First-principles data

At the r²SCAN+rVV10 level, HfCl4 adsorbed on a full inhibitor layer of dichlorodimethylsilane (bound by SiMe2Cl2 + H* → SiC2H6Cl* + HCl; 3.3 per nm²), less one molecule per cell, on amorphous HfO$_2$ surface bearing 6.7 OH groups per nm² (1.19 nm² cell) (remark: one patch of a glass that a learned potential made) shows a shortest distance from the molecule's Hf to an inhibitor's Cl of 2.72 Å, a nearest-neighbor distance from the molecule's Cl to surface Hf of 2.71 Å, a nearest-neighbor distance from the molecule's Hf to surface O of 2.10 Å, a precursor Hf height relative to the top of the undisturbed layer (highest heavy atom) of 0.0 Å and a Q$_{Bader}$(adsorbate) of -0.09 e.